First-principles data

* the reaction Al(CH3)2Cl* → Al(CH3)Cl* + CH3* on Al-terminated θ-CuAl2(001) precovered with 2.2 dmap per nm², 1.83 nm² cell, dmap: 1-dimethylamino-2-propoxide: rev-vdW-DF2 (remark: the surface itself rearranges; the layer rearranges into a higher form than its reference, and a lower one may exist; getting through the layer probably has a higher barrier) breaking Al-C bond distance at the TS 2.66 Å, imaginary frequency of the transition state (magnitude, rigid slab) 57 cm⁻¹, net adsorbate charge at the transition state from Bader analysis -1.38 e, zero-point energy correction to the forward activation energy -0.06 eV
* reaction Al(acac)(CH3)2* → Al(acac)(CH3)* + CH3* on Al-terminated Ni2Al3(10-11), acac: acetylacetonate: rev-vdW-DF2 breaking Al-C bond distance at the TS 2.11 Å, imaginary frequency of the transition state (magnitude, rigid slab) 50 cm⁻¹, net adsorbate charge at the transition state from Bader analysis -1.86 e, zero-point energy correction to the forward activation energy 0.00 eV